Relaxed structures from a DFT study of Hf on Rh's site at the 1/2⟨110⟩ edge dislocation in Rh (Fm-3m)

They can include metastable forms and reference structures, such as a clean host or a free molecule. Learned potentials proposed many of the starting structures, and made any amorphous part.

The defect in the dipole's cell (HfRh743), relaxed in PBEsol with the first 506 atoms held:
744
Lattice="41.6992 0 0 0.0692 26.1953 2.3156 0 0 9.2623" pbc="T T T"
Rh 36.153 1.019 0.745
Rh 14 1.176 0.719
Rh 38.925 1.153 0.724
Rh 0.006 1.285 0.7
Rh 11.214 1.309 0.691
Rh 2.791 1.379 0.671
Rh 5.601 1.407 0.656
Rh 8.422 1.389 0.664
Rh 22.491 7.32 0.716
Rh 25.157 7.276 0.715
Rh 27.825 7.275 0.715
Rh 30.493 7.317 0.715
Rh 19.832 7.403 0.717
Rh 33.156 7.396 0.716
Rh 17.188 7.516 0.725
Rh 35.806 7.503 0.72
Rh 38.43 7.634 0.739
Rh 33.389 0.894 0.767
Rh 14.578 7.658 0.751
Rh 12.017 7.824 0.811
Rh 41.007 7.792 0.788
Rh 1.848 7.905 0.868
Rh 4.384 7.889 0.949
Rh 9.481 7.899 0.9
Rh 6.939 7.875 0.963
Rh 7.033 3.547 1.344
Rh 12.718 3.399 1.441
Rh 1.308 3.503 1.411
Rh 9.903 3.521 1.391
Rh 4.162 3.551 1.354
Rh 31.953 3.004 1.519
Rh 34.696 3.109 1.502
Rh 37.447 3.234 1.481
Rh 15.493 3.253 1.474
Rh 40.213 3.371 1.452
Rh 21.224 9.548 1.485
Rh 23.859 9.484 1.477
Rh 26.498 9.463 1.474
Rh 29.138 9.481 1.477
Rh 31.776 9.541 1.483
Rh 18.597 9.649 1.496
Rh 34.407 9.638 1.492
Rh 15.987 9.783 1.515
Rh 37.022 9.764 1.509
Rh 13.395 9.936 1.548
Rh 39.62 9.91 1.537
Rh 34.248 16.243 1.51
Rh 36.844 16.389 1.54
Rh 0.509 10.043 1.577
Rh 3.093 10.103 1.615
Rh 5.663 10.103 1.632
Rh 8.229 10.099 1.623
Rh 10.809 10.058 1.59
Rh 13.569 16.535 1.557
Rh 39.457 16.518 1.558
Rh 0.388 16.619 1.567
Rh 10.941 16.633 1.568
Rh 3.026 16.684 1.574
Rh 5.665 16.708 1.577
Rh 8.304 16.691 1.575
Rh 5.607 5.671 1.94
Rh 2.731 5.662 2.002
Rh 8.459 5.662 1.965
Rh 11.401 5.601 2.108
Rh 16.992 5.339 2.244
Rh 35.967 5.327 2.25
Rh 14.24 5.472 2.208
Rh 38.702 5.452 2.223
Rh 41.498 5.583 2.156
Rh 30.432 11.698 2.241
Rh 7.062 25.436 2.25
Rh 22.426 5.138 2.272
Rh 25.132 5.09 2.277
Rh 27.836 5.09 2.277
Rh 30.541 5.136 2.273
Rh 19.714 5.225 2.262
Rh 33.25 5.219 2.264
Rh 33.052 11.78 2.257
Rh 35.662 11.901 2.276
Rh 38.263 12.043 2.299
Rh 14.754 12.065 2.305
Rh 12.157 12.201 2.336
Rh 40.862 12.181 2.328
Rh 35.438 18.519 2.309
Rh 38.056 18.652 2.33
Rh 1.667 18.846 2.336
Rh 12.33 18.779 2.334
Rh 40.704 18.763 2.335
Rh 4.334 18.893 2.336
Rh 7.002 18.897 2.336
Rh 9.669 18.858 2.336
Rh 34.92 25 2.33
Rh 37.693 25.135 2.309
Rh 12.598 25.284 2.283
Rh 40.458 25.262 2.287
Rh 1.52 25.368 2.266
Rh 4.286 25.429 2.251
Rh 9.834 25.385 2.261
Rh 1.765 12.274 2.36
Rh 4.365 12.309 2.383
Rh 6.959 12.308 2.386
Rh 9.555 12.281 2.368
Rh 37.538 1.086 3.05
Rh 12.607 1.247 3.021
Rh 40.314 1.221 3.028
Rh 1.398 1.339 3
Rh 4.191 1.401 2.976
Rh 7.014 1.404 2.972
Rh 9.82 1.358 2.991
Rh 23.824 7.293 3.031
Rh 26.491 7.27 3.03
Rh 29.16 7.291 3.031
Rh 21.16 7.357 3.032
Rh 31.826 7.352 3.031
Rh 34.484 7.447 3.033
Rh 18.507 7.456 3.035
Rh 15.878 7.583 3.05
Rh 37.122 7.566 3.042
Rh 34.305 14.039 3.05
Rh 34.77 0.955 3.071
Rh 13.291 7.742 3.093
Rh 39.725 7.71 3.074
Rh 0.58 7.864 3.14
Rh 36.904 14.182 3.078
Rh 13.514 14.338 3.102
Rh 39.507 14.319 3.099
Rh 0.423 14.427 3.116
Rh 10.9 14.44 3.12
Rh 3.044 14.491 3.131
Rh 5.663 14.512 3.139
Rh 8.281 14.496 3.134
Rh 36.52 20.767 3.131
Rh 39.245 20.887 3.111
Rh 0.26 20.987 3.099
Rh 11.084 21.003 3.098
Rh 2.967 21.057 3.092
Rh 5.671 21.086 3.089
Rh 8.376 21.067 3.091
Rh 3.115 7.908 3.229
Rh 10.748 7.88 3.169
Rh 5.66 7.875 3.282
Rh 8.213 7.888 3.255
Rh 2.727 3.541 3.696
Rh 5.598 3.55 3.658
Rh 8.47 3.543 3.677
Rh 11.318 3.47 3.736
Rh 30.584 2.962 3.841
Rh 33.324 3.054 3.827
Rh 16.875 3.184 3.803
Rh 36.07 3.17 3.808
Rh 14.108 3.325 3.774
Rh 38.828 3.302 3.783
Rh 41.604 3.441 3.75
Rh 22.541 9.511 3.796
Rh 25.179 9.468 3.791
Rh 27.818 9.467 3.79
Rh 30.457 9.506 3.795
Rh 19.909 9.594 3.805
Rh 33.093 9.586 3.803
Rh 17.29 9.713 3.82
Rh 35.717 9.698 3.815
Rh 38.323 9.835 3.837
Rh 14.689 9.859 3.846
Rh 35.545 16.317 3.842
Rh 1.567 23.199 3.843
Rh 9.782 23.215 3.841
Rh 4.304 23.256 3.836
Rh 7.043 23.263 3.835
Rh 12.102 10.006 3.884
Rh 40.914 9.983 3.872
Rh 1.802 10.084 3.913
Rh 4.38 10.106 3.942
Rh 6.945 10.101 3.946
Rh 9.517 10.087 3.924
Rh 38.149 16.457 3.866
Rh 12.256 16.589 3.879
Rh 40.77 16.573 3.879
Rh 1.706 16.656 3.886
Rh 4.346 16.701 3.892
Rh 6.985 16.704 3.892
Rh 9.623 16.667 3.887
Rh 35.018 22.852 3.903
Rh 37.778 22.985 3.877
Rh 12.524 23.124 3.856
Rh 40.526 23.104 3.858
Rh 9.921 5.642 4.338
Rh 4.181 5.672 4.271
Rh 7.027 5.668 4.258
Rh 1.252 5.631 4.398
Rh 15.623 5.404 4.545
Rh 12.839 5.542 4.488
Rh 40.089 5.519 4.515
Rh 23.779 5.109 4.591
Rh 26.484 5.084 4.593
Rh 29.188 5.107 4.591
Rh 21.071 5.178 4.583
Rh 31.895 5.173 4.585
Rh 18.355 5.279 4.57
Rh 34.607 5.27 4.573
Rh 37.33 5.388 4.554
Rh 31.743 11.733 4.564
Rh 34.359 11.836 4.581
Rh 16.052 11.989 4.606
Rh 36.964 11.971 4.602
Rh 13.456 12.138 4.636
Rh 39.562 12.115 4.629
Rh 34.145 18.441 4.602
Rh 36.742 18.589 4.638
Rh 39.378 18.711 4.65
Rh 36.308 25.068 4.635
Rh 13.981 25.221 4.61
Rh 39.076 25.2 4.614
Rh 0.14 25.319 4.592
Rh 11.216 25.34 4.587
Rh 2.901 25.405 4.573
Rh 5.673 25.44 4.565
Rh 8.449 25.417 4.569
Rh 0.464 12.235 4.659
Rh 10.856 12.248 4.668
Rh 3.066 12.298 4.689
Rh 5.662 12.311 4.703
Rh 8.256 12.3 4.695
Rh 0.334 18.808 4.651
Rh 11.001 18.823 4.651
Rh 3 18.874 4.652
Rh 5.669 18.9 4.652
Rh 8.336 18.883 4.652
Rh 33.53 24.933 4.658
Rh 0.006 1.285 5.331
Rh 11.214 1.309 5.322
Rh 2.791 1.379 5.302
Rh 5.601 1.407 5.287
Rh 8.422 1.389 5.295
Rh 22.491 7.32 5.347
Rh 25.157 7.276 5.346
Rh 27.825 7.275 5.346
Rh 30.493 7.317 5.347
Rh 19.832 7.403 5.348
Rh 33.156 7.396 5.347
Rh 33.389 0.894 5.398
Rh 36.153 1.019 5.376
Rh 14 1.176 5.35
Rh 38.925 1.153 5.355
Rh 17.188 7.516 5.356
Rh 35.806 7.503 5.351
Rh 38.43 7.634 5.37
Rh 14.578 7.658 5.382
Rh 12.017 7.824 5.443
Rh 41.007 7.792 5.419
Rh 33.005 13.975 5.351
Rh 35.604 14.11 5.38
Rh 14.817 14.272 5.407
Rh 38.204 14.253 5.405
Rh 12.208 14.394 5.427
Rh 40.813 14.378 5.423
Rh 1.733 14.465 5.44
Rh 9.59 14.474 5.443
Rh 37.885 20.829 5.435
Rh 40.603 20.94 5.42
Rh 1.614 21.026 5.41
Rh 9.729 21.04 5.409
Rh 12.44 20.958 5.419
Rh 4.32 21.077 5.406
Rh 7.023 21.083 5.405
Rh 1.848 7.905 5.5
Rh 9.481 7.899 5.531
Rh 4.354 14.506 5.452
Rh 6.972 14.509 5.454
Rh 35.145 20.702 5.464
Rh 4.384 7.889 5.58
Rh 6.939 7.875 5.594
Rh 1.308 3.503 6.042
Rh 7.033 3.547 5.975
Rh 9.903 3.521 6.022
Rh 4.162 3.551 5.985
Rh 34.696 3.109 6.133
Rh 37.447 3.234 6.112
Rh 15.493 3.252 6.105
Rh 12.718 3.399 6.072
Rh 40.213 3.371 6.083
Rh 21.224 9.548 6.116
Rh 23.859 9.484 6.108
Rh 26.498 9.463 6.105
Rh 29.138 9.481 6.108
Rh 31.776 9.541 6.114
Rh 18.597 9.649 6.127
Rh 34.407 9.638 6.123
Rh 15.987 9.783 6.147
Rh 37.022 9.764 6.14
Rh 34.248 16.243 6.141
Rh 5.673 23.266 6.15
Rh 31.953 3.004 6.15
Rh 13.395 9.936 6.179
Rh 39.62 9.91 6.169
Rh 0.509 10.043 6.208
Rh 3.093 10.103 6.246
Rh 10.809 10.058 6.221
Rh 36.844 16.389 6.171
Rh 13.569 16.535 6.188
Rh 39.457 16.518 6.189
Rh 0.388 16.619 6.198
Rh 10.941 16.633 6.199
Rh 3.026 16.684 6.205
Rh 5.665 16.708 6.208
Rh 8.304 16.691 6.206
Rh 36.4 22.92 6.205
Rh 39.153 23.047 6.183
Rh 0.198 23.155 6.166
Rh 2.935 23.233 6.154
Rh 8.413 23.245 6.153
Rh 11.152 23.174 6.163
Rh 5.663 10.103 6.263
Rh 8.229 10.099 6.254
Rh 2.731 5.662 6.633
Rh 5.607 5.671 6.571
Rh 8.459 5.662 6.597
Rh 11.401 5.601 6.739
Rh 14.24 5.472 6.839
Rh 41.498 5.583 6.787
Rh 22.426 5.138 6.903
Rh 25.132 5.09 6.908
Rh 27.836 5.09 6.908
Rh 30.541 5.136 6.904
Rh 19.714 5.225 6.893
Rh 33.25 5.219 6.895
Rh 16.992 5.339 6.875
Rh 35.967 5.327 6.881
Rh 38.702 5.452 6.854
Rh 30.432 11.698 6.872
Rh 33.052 11.78 6.888
Rh 35.662 11.901 6.907
Rh 38.263 12.043 6.93
Rh 14.754 12.065 6.936
Rh 35.438 18.519 6.94
Rh 37.693 25.135 6.94
Rh 12.598 25.284 6.914
Rh 40.458 25.262 6.919
Rh 1.52 25.368 6.897
Rh 4.286 25.429 6.883
Rh 7.062 25.436 6.881
Rh 9.834 25.385 6.892
Rh 12.157 12.201 6.967
Rh 40.862 12.181 6.959
Rh 1.765 12.274 6.991
Rh 4.365 12.309 7.014
Rh 6.959 12.308 7.017
Rh 9.555 12.281 6.999
Rh 38.056 18.652 6.961
Rh 1.667 18.846 6.967
Rh 12.33 18.779 6.965
Rh 40.704 18.763 6.967
Rh 4.334 18.893 6.967
Rh 7.002 18.897 6.967
Rh 9.669 18.858 6.967
Rh 34.92 25 6.961
Rh 1.398 1.339 7.631
Rh 4.191 1.401 7.607
Rh 7.014 1.404 7.603
Rh 9.82 1.358 7.622
Rh 34.77 0.955 7.702
Rh 37.538 1.086 7.681
Rh 12.607 1.247 7.652
Rh 40.314 1.221 7.659
Rh 23.824 7.293 7.662
Rh 26.491 7.27 7.661
Rh 29.16 7.291 7.662
Rh 21.16 7.357 7.663
Rh 31.826 7.352 7.662
Rh 34.484 7.447 7.663
Rh 18.507 7.456 7.666
Rh 15.878 7.583 7.681
Rh 37.122 7.566 7.673
Rh 13.291 7.742 7.723
Rh 39.725 7.71 7.705
Rh 34.305 14.039 7.682
Rh 36.904 14.182 7.709
Rh 13.514 14.338 7.733
Rh 39.507 14.319 7.73
Rh 0.423 14.427 7.747
Rh 39.245 20.887 7.742
Rh 0.26 20.987 7.73
Rh 11.084 21.003 7.729
Rh 2.967 21.057 7.723
Rh 5.671 21.086 7.721
Rh 8.376 21.067 7.722
Rh 0.58 7.864 7.771
Rh 10.748 7.88 7.8
Rh 10.9 14.44 7.751
Rh 3.044 14.491 7.762
Rh 5.663 14.512 7.77
Rh 8.281 14.496 7.765
Rh 36.52 20.767 7.763
Rh 3.115 7.909 7.86
Rh 5.66 7.875 7.913
Rh 8.213 7.888 7.885
Rh 2.727 3.541 8.327
Rh 5.598 3.55 8.288
Rh 8.47 3.543 8.308
Rh 16.874 3.183 8.434
Rh 36.07 3.17 8.439
Rh 14.108 3.325 8.405
Rh 38.828 3.302 8.414
Rh 41.604 3.441 8.381
Rh 11.318 3.469 8.366
Rh 22.541 9.511 8.427
Rh 25.179 9.468 8.421
Rh 27.818 9.467 8.421
Rh 30.457 9.506 8.426
Rh 19.909 9.594 8.436
Rh 33.093 9.586 8.434
Rh 35.717 9.698 8.446
Rh 30.584 2.962 8.472
Rh 33.324 3.054 8.457
Rh 17.29 9.713 8.451
Rh 38.323 9.835 8.468
Rh 14.689 9.859 8.477
Rh 12.102 10.006 8.515
Rh 40.914 9.983 8.503
Rh 1.802 10.084 8.544
Rh 35.545 16.317 8.473
Rh 38.149 16.457 8.497
Rh 12.256 16.589 8.51
Rh 40.77 16.573 8.51
Rh 1.706 16.656 8.517
Rh 4.346 16.701 8.523
Rh 6.985 16.704 8.523
Rh 9.623 16.667 8.518
Rh 35.018 22.852 8.534
Rh 37.778 22.985 8.508
Rh 12.524 23.124 8.487
Rh 40.526 23.104 8.489
Rh 1.567 23.199 8.474
Rh 9.782 23.215 8.472
Rh 4.304 23.256 8.467
Rh 7.043 23.263 8.466
Rh 4.38 10.106 8.573
Rh 6.945 10.101 8.577
Rh 9.517 10.087 8.555
Rh 4.181 5.672 8.902
Rh 7.027 5.668 8.889
Rh 1.251 5.631 9.029
Rh 9.921 5.642 8.969
Rh 12.839 5.542 9.119
Rh 40.089 5.519 9.145
Rh 23.779 5.109 9.221
Rh 26.484 5.084 9.224
Rh 29.188 5.107 9.222
Rh 21.071 5.178 9.214
Rh 31.895 5.173 9.216
Rh 18.355 5.279 9.201
Rh 34.607 5.27 9.204
Rh 15.623 5.404 9.176
Rh 37.33 5.388 9.185
Rh 31.743 11.733 9.195
Rh 34.359 11.836 9.212
Rh 16.052 11.989 9.237
Rh 36.964 11.971 9.233
Rh 34.145 18.441 9.233
Rh 13.981 25.221 9.241
Rh 39.076 25.2 9.245
Rh 0.14 25.319 9.223
Rh 11.216 25.34 9.218
Rh 2.901 25.405 9.204
Rh 5.673 25.44 9.196
Rh 8.449 25.417 9.2
Rh 13.456 12.138 9.266
Rh 39.562 12.115 9.259
Rh 0.464 12.235 9.29
Rh 10.856 12.248 9.299
Rh 3.066 12.298 9.32
Rh 5.662 12.311 9.334
Rh 8.256 12.3 9.326
Rh 36.742 18.589 9.269
Rh 39.378 18.711 9.28
Rh 0.334 18.808 9.282
Rh 11.001 18.823 9.282
Rh 3 18.874 9.282
Rh 5.669 18.9 9.283
Rh 8.336 18.883 9.282
Rh 33.53 24.933 9.288
Rh 36.308 25.068 9.266
Rh 33.005 13.975 9.982
Rh 35.604 14.11 10.011
Rh 14.817 14.272 10.038
Rh 38.204 14.253 10.035
Rh 1.614 21.026 10.041
Rh 9.729 21.04 10.04
Rh 12.44 20.958 10.05
Rh 4.32 21.078 10.036
Rh 7.023 21.083 10.036
Rh 12.208 14.394 10.057
Rh 40.813 14.378 10.054
Rh 1.733 14.465 10.071
Rh 4.354 14.506 10.083
Rh 6.972 14.509 10.085
Rh 9.59 14.474 10.074
Rh 35.145 20.702 10.095
Rh 37.885 20.829 10.066
Rh 40.603 20.94 10.051
Rh 36.4 22.92 10.836
Rh 39.153 23.047 10.813
Rh 0.198 23.155 10.796
Rh 2.935 23.233 10.785
Rh 8.413 23.245 10.784
Rh 11.152 23.174 10.794
Rh 5.673 23.266 10.781
Rh 16.774 1.039 0.742
Rh 25.082 0.736 0.792
Rh 27.862 0.738 0.797
Rh 22.315 0.798 0.78
Rh 30.632 0.795 0.787
Rh 19.547 0.906 0.761
Rh 23.946 16.066 1.438
Rh 26.51 16.061 1.42
Rh 29.08 16.062 1.435
Rh 23.739 2.929 1.528
Rh 26.478 2.903 1.53
Rh 29.214 2.928 1.527
Rh 20.998 3.01 1.516
Rh 18.253 3.118 1.497
Rh 21.36 16.106 1.472
Rh 31.662 16.115 1.47
Rh 18.777 16.258 1.513
Rh 16.182 16.407 1.542
Rh 25.244 18.306 2.097
Rh 27.794 18.276 2.096
Rh 22.575 11.7 2.243
Rh 25.195 11.659 2.231
Rh 27.813 11.659 2.231
Rh 22.682 18.212 2.21
Rh 30.329 18.26 2.175
Rh 19.957 11.786 2.26
Rh 17.351 11.916 2.279
Rh 20.166 18.374 2.256
Rh 32.866 18.361 2.256
Rh 17.595 18.536 2.311
Rh 14.975 18.669 2.329
Rh 18.134 25.02 2.327
Rh 15.363 25.157 2.305
Rh 23.719 24.784 2.375
Rh 26.576 24.786 2.398
Rh 29.361 24.788 2.381
Rh 20.898 24.907 2.357
Rh 32.144 24.875 2.355
Rh 15.388 1.107 3.047
Rh 21.31 13.923 3.023
Rh 23.915 13.864 2.993
Rh 26.509 13.854 2.982
Rh 29.104 13.866 2.992
Rh 31.705 13.924 3.02
Rh 26.472 0.73 3.114
Rh 20.931 0.845 3.088
Rh 23.697 0.755 3.105
Rh 29.25 0.761 3.111
Rh 32.011 0.84 3.093
Rh 18.162 0.969 3.068
Rh 18.712 14.052 3.054
Rh 16.117 14.201 3.08
Rh 16.509 20.786 3.13
Rh 13.792 20.906 3.109
Rh 33.758 20.635 3.174
Rh 19.267 20.65 3.162
Rh 22.176 20.517 3.34
Rh 30.89 20.531 3.301
Rh 25.134 20.502 3.445
Rh 27.97 20.495 3.407
Rh 25.227 16.065 3.742
Rh 27.794 16.058 3.74
Rh 25.107 2.911 3.844
Rh 27.846 2.91 3.845
Rh 22.369 2.966 3.837
Rh 19.627 3.062 3.823
Rh 22.656 16.052 3.786
Rh 30.37 16.078 3.766
Rh 20.07 16.179 3.81
Rh 32.955 16.172 3.806
Rh 17.482 16.334 3.845
Rh 14.879 16.475 3.867
Rh 20.808 22.72 3.927
Rh 32.245 22.716 3.937
Rh 18.029 22.871 3.898
Rh 15.267 23.006 3.875
Rh 23.655 22.618 3.982
Rh 26.556 22.624 4.014
Rh 29.414 22.626 3.987
Rh 23.967 18.274 4.438
Rh 26.517 18.291 4.401
Rh 29.063 18.261 4.445
Rh 26.504 11.655 4.544
Rh 21.434 18.288 4.54
Rh 31.596 18.294 4.534
Rh 21.265 11.737 4.567
Rh 23.885 11.674 4.552
Rh 29.123 11.673 4.551
Rh 18.652 11.848 4.585
Rh 18.889 18.46 4.608
Rh 16.291 18.606 4.639
Rh 13.656 18.728 4.648
Rh 16.749 25.088 4.631
Rh 22.318 24.821 4.669
Rh 25.131 24.762 4.691
Rh 27.961 24.77 4.71
Rh 30.752 24.822 4.683
Rh 19.528 24.946 4.657
Rh 22.612 13.887 5.325
Rh 25.213 13.857 5.3
Rh 27.806 13.856 5.299
Rh 30.404 13.888 5.32
Rh 25.084 0.737 5.426
Rh 27.861 0.737 5.428
Rh 22.313 0.797 5.412
Rh 30.63 0.795 5.419
Rh 19.549 0.904 5.392
Rh 16.777 1.037 5.372
Rh 20.011 13.983 5.355
Rh 17.415 14.128 5.383
Rh 15.151 20.848 5.433
Rh 20.613 20.574 5.516
Rh 32.344 20.575 5.537
Rh 17.876 20.721 5.46
Rh 23.682 20.505 5.713
Rh 26.599 20.499 5.737
Rh 29.416 20.505 5.691
Rh 20.999 3.01 6.146
Rh 18.252 3.121 6.129
Rh 21.362 16.118 6.11
Rh 23.948 16.063 6.073
Rh 26.514 16.061 6.054
Rh 29.081 16.062 6.064
Rh 31.663 16.115 6.101
Rh 18.778 16.259 6.145
Rh 23.739 2.932 6.158
Rh 26.477 2.903 6.161
Rh 29.216 2.931 6.159
Rh 16.183 16.408 6.173
Rh 19.412 22.803 6.235
Rh 33.636 22.783 6.234
Rh 16.645 22.941 6.202
Rh 13.893 23.068 6.18
Rh 22.21 22.645 6.258
Rh 25.113 22.612 6.323
Rh 27.991 22.628 6.332
Rh 30.838 22.659 6.275
Rh 25.246 18.286 6.718
Rh 27.797 18.276 6.732
Rh 22.703 18.261 6.799
Rh 30.33 18.258 6.806
Rh 22.575 11.7 6.874
Rh 25.195 11.659 6.861
Rh 27.813 11.661 6.861
Rh 19.957 11.787 6.891
Rh 17.351 11.918 6.91
Rh 20.172 18.372 6.9
Rh 32.867 18.361 6.887
Rh 17.598 18.537 6.944
Rh 15.364 25.157 6.936
Rh 14.977 18.669 6.961
Rh 23.72 24.799 6.982
Rh 26.538 24.761 7.021
Rh 29.36 24.79 7.014
Rh 20.931 24.877 6.979
Rh 32.141 24.874 6.985
Rh 18.137 25.019 6.959
Rh 23.913 13.86 7.624
Rh 26.511 13.851 7.612
Rh 29.105 13.866 7.623
Rh 26.471 0.731 7.741
Rh 20.931 0.849 7.716
Rh 23.697 0.756 7.735
Rh 29.247 0.759 7.739
Rh 32.011 0.841 7.724
Rh 18.163 0.97 7.697
Rh 15.388 1.107 7.677
Rh 21.31 13.925 7.654
Rh 31.706 13.924 7.651
Rh 18.712 14.053 7.685
Rh 16.117 14.202 7.712
Rh 13.792 20.905 7.74
Rh 33.757 20.636 7.806
Rh 19.279 20.653 7.803
Rh 16.511 20.786 7.757
Rh 22.119 20.529 7.891
Rh 30.892 20.531 7.924
Rh 25.14 20.49 8.037
Rh 27.972 20.497 8.047
Rh 25.24 16.024 8.374
Rh 22.652 16.069 8.402
Rh 27.799 16.061 8.372
Rh 30.371 16.078 8.398
Rh 20.07 16.182 8.443
Rh 32.956 16.172 8.437
Rh 25.108 2.91 8.476
Rh 27.847 2.912 8.476
Rh 22.37 2.965 8.469
Rh 19.626 3.064 8.453
Rh 17.483 16.336 8.476
Rh 14.879 16.475 8.497
Rh 18.028 22.87 8.532
Rh 15.268 23.006 8.506
Rh 23.648 22.623 8.594
Rh 29.422 22.626 8.623
Rh 20.827 22.723 8.568
Rh 32.244 22.717 8.567
Rh 26.531 22.616 8.658
Rh 23.984 18.232 9.033
Rh 26.516 18.286 9.033
Rh 29.065 18.26 9.079
Rh 21.265 11.738 9.198
Rh 23.885 11.673 9.183
Rh 26.505 11.653 9.175
Rh 29.123 11.674 9.182
Rh 18.652 11.847 9.216
Rh 21.453 18.307 9.182
Rh 31.597 18.293 9.165
Rh 18.893 18.462 9.241
Rh 16.292 18.605 9.27
Rh 13.656 18.728 9.279
Rh 22.324 24.824 9.31
Rh 25.121 24.763 9.33
Rh 27.954 24.766 9.333
Rh 30.753 24.824 9.316
Rh 19.532 24.947 9.283
Rh 16.749 25.088 9.263
Rh 25.212 13.851 9.935
Rh 27.806 13.855 9.931
Rh 22.613 13.89 9.954
Rh 30.405 13.888 9.951
Rh 20.009 13.979 9.985
Rh 17.415 14.127 10.015
Rh 17.861 20.719 10.088
Rh 15.151 20.848 10.064
Rh 20.659 20.588 10.156
Rh 32.339 20.577 10.17
Hf 23.622 20.481 10.32
Rh 29.446 20.506 10.315
Rh 26.564 20.496 10.366
Rh 16.645 22.942 10.834
Rh 13.893 23.068 10.811
Rh 22.202 22.675 10.908
Rh 30.842 22.663 10.91
Rh 19.412 22.798 10.859
Rh 33.635 22.784 10.865
Rh 25.117 22.63 10.961
Rh 27.987 22.616 10.952
